When Na2Zn2O3 in P21/c is calculated with DFT (r2SCAN), the incompressibility is 82 GPa.
We ran DFT (r2SCAN) on Sc5ZrN6 in C2/m and found that its product λ⟨ω²⟩ of EPC constant and mean square phonon frequency in r2SCAN, with any SOC correction is 661 meV² and its logarithmic moment ω_log of the Eliashberg spectral function at the r2SCAN level, after any spin-orbit correction is 49.3 meV.
When Ag2CuGeO4 in C2/m is calculated with r2SCAN+U (remark: the magnetic order is undecided), the magnetic moment per atom is 0.12 μ_B/atom.
When Sr3Sc2O6 in I4/mmm is calculated with DFT (r2SCAN), the magnetic moment per atom is 0.00 μ_B/atom.
We ran DFT (r2SCAN) on Ba2Te in R-3m and found that its formation enthalpy is -1.31 eV/atom.
We ran DFT (r2SCAN) on Ta4Fe4Si7 in I4/mmm and found that its formation enthalpy is -0.47 eV/atom.
We ran r2SCAN+rVV10 on Mg2HgS3 in Cmc21 and found that its formation enthalpy is -1.16 eV/atom.
When Ba6ThO8 in Fm-3m is calculated with DFT (r2SCAN), the magnetic moment per atom is 0.00 μ_B/atom.
When CuPdSbS3 in P212121 (temperature: 600, carriers: holes, doping: 19) is calculated with strained cells' stresses (r2SCAN+rVV10), the longitudinal modulus C_L as entered in AMSET is 94 GPa.
We ran G0W0@HSE06 with spin-orbit coupling on BaHgSn2 in Cmcm and found that its E_inv (G0W0, negative for inverted bands) is 0.33 eV and its classification margin from one-shot GW is 0.33 eV.
When VRu4Ga3 in R-3m (spin-orbit: if heavy) is calculated with DFT (r2SCAN), the e-ph-limited resistivity at 300 K, minimised over current direction is 18.32 μΩ cm, the ratio of the largest to the smallest principal resistivity is 1.56, the electrical resistivity due to phonon scattering at 77 K in the Ziman approximation, using r2SCAN with any correction for spin-orbit interaction is 2.97 μΩ cm, the phonon-limited TCR at 300 K (r2SCAN, including any SOC correction) is 0.366 % per K, the r2SCAN Drude scattering time τ of electrons at 300 K, including any SOC correction is 14.0 fs and the plasma frequency ω_p (r²SCAN, with any spin-orbit correction) is 4.10 eV.
When Cd3Te2Se in Cc is calculated with AMSET without the carriers' screening of phonons (r2SCAN's bands fitted to HSE06's, with spin-orbit coupling), the electron mobility at 600 K (AMSET) is 216 cm² V⁻¹ s⁻¹, the maximum n-type power factor at 600 K (AMSET) is 4.2 μW/(cm K²), the AMSET-predicted Seebeck coefficient α at 600 K for 10¹⁹ cm⁻³ electron doping is -130 μV/K, the zT_max (n-type, 600 K, assumed κ_lat) is 0.21, the AMSET electron mobility along the second-best axis at 600 K is 214 cm² V⁻¹ s⁻¹ and the electron POP scattering rate at 600 K (undoped crystal) is 66.2 per ps.